| Crystal | Space group | Method | Mean electron effective mass [electron masses] |
|---|---|---|---|
| beta-iron(III) molybdate | - | r2SCAN+U | 22.00 |
| K2NaRhH6 | P-3m1 | r2SCAN | 0.81 |